a single Mn adatom on monolayer 1T-SnS2
functional: r²SCAN+rVV10
remark: this method missed its lab check on metal adatoms
adatom adsorption energy, E_ads = E(slab+atom) − E(slab) − E(atom): -3.290 eV

the reaction Ir(MeCp)(cod)* → Ir(cyclo[CH2CH2CHCHCH2CHCHCH])(MeCp)* + H* on Ir(100), cod: 1,5-cyclooctadiene
functional: harmonic transition-state theory on optB88-vdW//rev-vdW-DF2
remark: the same calculation in rev-vdW-DF2 missed its lab check on barriers
log10 of the forward rate coefficient in s⁻¹ at 200 °C: 7.7
log10 of the forward rate coefficient in s⁻¹ at 300 °C: 8.7
log10 of the forward rate coefficient in s⁻¹ at 400 °C: 9.3
log₁₀ of the surface reaction probability per collision from the gas phase at 300 °C: 0.0

amorphous indium gallium zinc oxide with an atomic ratio of In:Ga:Zn = 3:1:1, O atom (bonded to 1 In, 1 Ga and 1 Zn; 2.43 Å from the defect) at interstitial H (charge -1; as H on metal; nearest metals In at 1.8 Å, In at 2.0 Å, Ga at 3.2 Å, Zn at 3.3 Å and Ga at 3.5 Å)
functional: LAK on r²SCAN geometries
remark: such values missed their lab check; a learned potential made the glass; usually not the lowest form at this charge
oxygen-17 quadrupolar coupling C_Q: 4.11 MHz

SiCl₃(ads) on TaSi₂(101̄2) with Si termination and a precoverage of 7.9 Si/nm², lateral cell area: 1.53 nm²
functional: rev-vdW-DF2
Bader net charge Q_ads: -0.17 e
work function change upon adsorption, ΔΦ: 0.20 eV
top harmonic vibrational frequency of the adsorbed species: 543 cm-1

amorphous In-Zn oxide (In:Zn = 1:2), Zn atom (bonded to 4 O; 2.75 Å from the defect) at an O vacancy holding two H (charge 0; as two H on metals; the missing O was bonded to 1 In and 3 Zn; nearest metals Zn at 1.8 Å, In at 1.8 Å, Zn at 2.2 Å, Zn at 2.7 Å and In at 3.2 Å)
functional: HSE06 on r²SCAN geometries
remark: such values missed their lab check; a learned potential made the glass
nuclear quadrupole coupling constant C_Q of ⁶⁷Zn: 25.2 MHz

fluorinated monoclinic ZrO2(001), with 7.5 bridging F per nm², recoil ejection of ZrF from the surface, kick along the outward normal to the group ZrF as a whole with ligands that it shared with its neighbours, which has 4 Zr-O, 1 Zr-F and 1 F-Zr bonds to the surface and whose Zr lies 1.14 Å below the highest atom, 1.07 nm² cell at 0 K, one trajectory after a recoil of 12.28 eV
functional: r²SCAN molecular dynamics
remark: may be off, as the trajectory didn't conserve energy well
net potential-energy increase ΔEp after 13.1 fs: 2.08 eV
net potential-energy increase ΔEp after 24.33 fs: 3.55 eV
net potential-energy increase ΔEp after 39.8 fs: 5.19 eV
net potential-energy increase ΔEp after 56.89 fs: 6.92 eV
net potential-energy increase ΔEp after 79.88 fs: 7.75 eV
net potential-energy increase ΔEp after 111.5 fs: 7.99 eV

ZrSiO4 in I41/amd, La on Zr's site next to La on Zr's site, charge -1, spin 1/2, about Cs symmetry, nucleus: Zr with 8 O at 2.08 to 2.32 Å, 4.53 Å from the atom with the most spin
functional: r²SCAN on HSE06 geometries
remark: the isotropic part lacks core polarization; in a test radical the isotropic part was over 25% off the all-electron value
⁹¹Zr dipolar hyperfine term T (A∥ = a_iso + 2T): -2.60 MHz

beta-Si₃N₄, Tc(Si) defect, charge +1, spin 1, about Cs symmetry, nucleus: Si with 4 N at 1.72 to 1.73 Å, 3.0 Å from the atom with the most spin, mean of 2 alike
functional: HSE06 hybrid DFT
remark: the isotropic part lacks core polarization
smallest-magnitude principal value of the ²⁹Si hyperfine tensor: -6.18 MHz
²⁹Si principal hyperfine coupling constant (intermediate in magnitude): -6.67 MHz
largest-magnitude principal value of the ²⁹Si hyperfine tensor: -9.73 MHz

hydroxylated rutile SnO2(110), with 4.7 terminal OH and 4.7 bridging OH per nm², reaction OH* + AcOH → OAc* + H2O (surface group's replacement), 1.29 nm² cell
functional: r²SCAN+rVV10
remark: sensitive to the slab's thickness
product-state bond length of the newly formed Sn–O bond: 2.06 Å

amorphous HfO2 on amorphous InGa3Zn2O8, In atom (bonded to 6 O at 2.05 to 2.35 Å; 3.6 Å from the defect's centre; 2.4 Å into the amorphous InGa3Zn2O8 from the interface) at an O vacancy with added 2 H (charge +4; 1.0 Å into the amorphous HfO2 from the interface) in a stack
functional: HSE06 hybrid DFT
remark: one small model of the interface; includes a wider rearrangement of the stack; the passivant doesn't stay bonded at the defect
ground-state IAO charge of In: 1.20 e

amorphous GaZnO_x (Ga/Zn = 2/1), O atom (bonded to 2 Ga and 2 Zn; 2.10 Å from the defect) at interstitial H (charge +1; as a hydroxyl; nearest metals Ga at 2.3 Å, Zn at 2.6 Å, Zn at 2.6 Å, Ga at 3.0 Å and Zn at 3.3 Å)
functional: r2SCAN meta-GGA
remark: such values missed their lab check; a learned potential made the glass; the sign means little, as η is near 1
oxygen-17 quadrupolar coupling C_Q: -3.42 MHz
EFG asymmetry parameter η: 0.92

niobium grain-boundary diffusion along the CSL Σ5 (310)[001] symmetric tilt boundary in face-centred cubic rhodium
functional: GGA-PBEsol
remark: the same calculation in r2SCAN missed its lab check
energy penalty for substitutional occupancy by Nb relative to its most stable state there: 0.00 eV
relative energy of the substitutional Nb–vacancy pair on Rh sites, referenced to the most stable Nb state there: 1.41 eV
Nb interstitial(cy) energy relative to the Nb ground-state configuration there: 0.95 eV

amorphous InGaO_x (In/Ga = 3/1), In atom (bonded to 6 O; 3.87 Å from the defect) at an O vacancy holding two H (charge 0; as two H on metals; the missing O was bonded to 3 In and 1 Ga; nearest metals Ga at 2.1 Å, In at 2.2 Å, In at 2.2 Å, In at 2.3 Å and In at 3.6 Å)
functional: r2SCAN meta-GGA
remark: such values missed their lab check, which had only other elements; a learned potential made the glass
¹¹⁵In C_Q: 90 MHz
EFG asymmetry parameter η: 0.78

beta-Ga₂O₃ in C2/m, K(Ga) defect, at the Ga site with 6 O neighbors (average distance 2.00 Å), spin moment 1 μB in the +1 charge state and 0 μB in the 0 charge state
functional: DD-r²SCAN
remark: the same atoms are lower as another defect; such values missed their lab check
luminescence band width at 0 K for capture of an electron by the defect with charge +1: 0.58 eV

gas-phase dissociation VCl3(NEt2) → VCl3 + NEt2
functional: PBE0-D3(BJ)//ωB97X-D3(BJ)
remark: not checked against measurements
BDE at 0 K: 2.67 eV

isolated Ag adatom at the A step of stepped Pd(111) (square microfacet)
functional: transition-state theory on PBEsol
remark: the same calculation in r2SCAN+rVV10 missed its lab check on barriers; the prefactor is assumed, and may be tenfold off
interlayer mass-transport rate per path, exchange mechanism, downward, at 25 °C: 3.6 s⁻¹
interlayer mass-transport rate per path, exchange mechanism, downward, at 100 °C: 780 s⁻¹
interlayer mass-transport rate per path, exchange mechanism, downward, at 250 °C: 350000 s⁻¹
interlayer mass-transport rate per path, exchange mechanism, downward, at 400 °C: 1e+07 s⁻¹

gas-phase dissociative ionization e⁻ + Ti(NMe2)(OH)3 → Ti(OH)3 + NMe2⁺ (rearranged) + 2 e⁻
functional: r²SCAN-D4//ωB97X-D3(BJ)
remark: not checked against measurements
thermochemical threshold at 0 K: 9.08 eV

2H-AlN, B(Al)-Nᵢ, charge +2, spin 1/2, about Cs symmetry, nucleus: Al with 4 N at 1.85 to 1.90 Å, 2.6 Å from the atom with the most spin
functional: DD-PBE0 on HSE06 geometries
²⁷Al CQ: 7.41 MHz
Voronoi spin population of the atom: 0.004 electrons

Cl adatom on Pt-precovered (17.7 per nm²), Si-terminated PtSi(011) (axes b < a < c), lateral cell area: 1.58 nm²
functional: r²SCAN+rVV10//rev-vdW-DF2
remark: the same calculation in rev-vdW-DF2 missed its lab check on clean surfaces
adsorbate binding energy (negative = attractive): -3.20 eV
E_ads − E_ads(clean surface), positive if weaker: 0.81 eV

TiAl in P4/mmm, one Cl atom captured by the Ti monovacancy, Cl coordination: 4 Ti + 4 Al, one Al shifted from Al site to Ti site, includes vacancy creation, Cl source: HCl (H₂ evolved), reference for removed Ti: pure element
functional: r²SCAN+rVV10 on rescaled r²SCAN geometries
remark: not checked against measurements; run without spin, though r2SCAN would give the crystal moments
E_sol (no ZPE): 2.38 eV
solution energy including r2SCAN zero-point energy: 2.38 eV

W in Im3̄m, periodically ordered alloy containing 1 Ru_W per 16 W lattice sites, charge-neutral W₁₅Ru cell with Pm-3m symmetry, uniaxial tensile loading along [100], all other stress components relaxed to zero
functional: r2SCAN meta-GGA
length of the most stretched W–W bond at 0% tensile strain: 3.168 Å
length of the most stretched W–W bond at 1% tensile strain: 3.200 Å
length of the most stretched W–W bond at 2.5% tensile strain: 3.250 Å
length of the most stretched W–W bond at 5% tensile strain: 3.333 Å
length of the most stretched W–W bond at 7.5% tensile strain: 3.419 Å
length of the most stretched W–W bond at 10% tensile strain: 3.508 Å

TiO₂ glass, reaction Ti-O + CH3OH → Ti-OCH3 + H-O of one molecule with one Ti-O bond, local geometry of one site selected for a low transition state: Ti–O 2.08 Å, Ti–O–Ti 143°, 5 O nearest neighbours at the attacked Ti, 2 Ti at the leaving O
functional: rev-vdW-DF2 on r²SCAN+rVV10 geometries
remark: barely checked against measurements; a learned potential made the glass; other bonds change too; probably about 0.2 eV too low, to judge by coupled cluster on molecules; the search is unsure in glasses with a metal; the attacked bond doesn't fully break
ΔE‡ (relative to the separated gas molecule and glass): 0.31 eV
barrier to reaction from the molecule's energetically most favourable state beside the bond: 0.19 eV

SiC in P6₃mc, Si-site Sn at the Si-core Frank partial dislocation of vacancy character, 4H polytype, b = 1/4[0001], line direction ⟨11-20⟩, fault plane (0001), lowest-energy core found, one defect every 12.3 Å along the line
functional: r2SCAN meta-GGA
remark: this method missed its lab check in Si
defect–dislocation binding energy at EF = EV + 0.57 eV, positive for attraction: 1.38 eV
defect–dislocation binding energy at EF = EV + 1.74 eV, positive for attraction: 1.38 eV

aqueous conversion of [Ru(C4H3O6)(OH)(H2O)2] (octahedral, triplet, ligand bound by 1 alcohol O and 2 carboxyl O, protonated at alcohol O) to [Ru(C4H4O6)(OH)2(H2O)] (trigonal bipyramidal, singlet, ligand bound by 1 alcohol O and 1 carboxyl O, protonated at alcohol O and carboxyl O), balanced by liquid water; ligand, in any protonation state: L-tartrate
functional: LC-ωPBE-D3(BJ)/SMD//B3LYP-D4 with no outer waters
remark: not checked against measurements
standard free energy change ΔG° at 25 °C: 19.7 kJ mol⁻¹